Crystal & System & Method & Remark & Minimum energy thermochemically required for the reaction at 0 K [eV] \\
\hline
the gas-phase ion-pair formation e⁻ + SiH2(NEtMe) → SiH2⁻ + NEtMe⁺ (rearranged) + e⁻ & - & B2GP-PLYP-D3(BJ)//ωB97X-D3(BJ) & not checked against measurements & 7.17 \\
dissociative (e,2e) ionization of gas-phase BF(OH$_{2}$) to H$_{2}$O⁺ and neutral BF & - & PBE0-D3(BJ)//ωB97X-D3(BJ) & not checked against measurements; the neutral has a lower form & 12.47 \\
process e⁻ + Ir(C$_{2}$H$_{4}$)$_{2}$ → Ir(C$_{2}$H$_{4}$)⁻ + C$_{2}$H$_{4}$ (DEA, gas phase) & - & ωB97M-V//ωB97X-D3(BJ) & not checked against measurements; unsure, as CCSD(T) disagrees; a ground state's spin is unsure; spin-contaminated & 1.75 \\
dissociation of an isolated SnF(OH)$_{2}$ molecule into Sn(OH)$_{2}$ and F⁻ upon capture of a free electron & - & r2SCAN-D4//ωB97X-D3(BJ) & not checked against measurements & -0.21 \\
electron-impact fragmentation of Cr(CO)$_{3}$ gas into the anion Cr(CO)$_{2}$⁻ and the cation CO⁺ & - & r2SCAN-D4//ωB97X-D3(BJ) & not checked against measurements; a ground state's spin is unsure & 14.49 \\
gas-phase dissociative ionization e⁻ + NiCl2(cod) → NiCl2 + cod⁺ + 2 e⁻ & cod: 1,5-cyclooctadiene & r2SCAN-D4//ωB97X-D3(BJ) & not checked against measurements & 9.58 \\
gas-phase DEA reaction CuFCl + e⁻ → CuCl⁻ + F & - & PBE0-D3(BJ)//ωB97X-D3(BJ) & not checked against measurements & 1.95 \\
the gas-phase ion-pair formation e⁻ + SeO(OH) → Se(OH)⁺ + O⁻ + e⁻ & - & PBE0-D3(BJ)//ωB97X-D3(BJ) & not checked against measurements & 11.84 \\
the gas-phase dissociative ionization e⁻ + Hf(NH2)(NMe2)2 → Hf(NMe2)2⁺ + NH2 + 2 e⁻ & - & B2GP-PLYP-D3(BJ)//ωB97X-D3(BJ) & not checked against measurements & 9.98 \\
dissociation of an isolated AlF$_{3}$(CO) molecule into AlF$_{2}$(CO) and F⁻ upon capture of a free electron & - & B2GP-PLYP-D3(BJ)//ωB97X-D3(BJ) & not checked against measurements & 3.52 \\
gas-phase DEA reaction ReOBr + e⁻ → ReO⁻ + Br & - & PBE0-D3(BJ)//ωB97X-D3(BJ) & not checked against measurements & 2.63 \\
the gas-phase ion-pair formation e⁻ + In(NH2)2 → In(NH2)⁺ + NH2⁻ + e⁻ & - & ωB97M-V//ωB97X-D3(BJ) & not checked against measurements & 8.44 \\
gas-phase dissociative ionization e⁻ + SbH2(OMe) → SbH(OMe)⁺ + H + 2 e⁻ & - & ωB97M-V//ωB97X-D3(BJ) & not checked against measurements & 10.44 \\
gas-phase dissociative ionization e⁻ + TiCp2Me2 → TiCpMe2⁺ + Cp + 2 e⁻ & - & B2GP-PLYP-D3(BJ)//ωB97X-D3(BJ) & not checked against measurements & 10.11 \\
reaction GeF(OH)(g) + e⁻ → GeF⁺(g) + OH⁻(g) + e⁻ & - & CCSD(T)//ωB97X-D3(BJ) & not checked against measurements & 10.37 \\
dissociative electron ionisation of isolated Ti(NH$_{3}$) (products: Ti⁺, NH$_{3}$, 2 e⁻) & - & ωB97M-V//ωB97X-D3(BJ) & not checked against measurements; unsure, as CCSD(T) disagrees & 7.22 \\